DFT results

[r²SCAN] CrMnIr4Ga2 (P4/mmm): chromium 3d occupation number per atom = 4.9, centroid of the occupied Cr 3d PDOS (E_F = 0) = -2.63 eV, manganese 3d occupation number per atom = 5.5, centroid of the occupied Mn 3d PDOS (E_F = 0) = -2.96 eV, iridium 5d occupation number per atom = 8.1, centroid of the occupied Ir 5d PDOS (E_F = 0) = -3.50 eV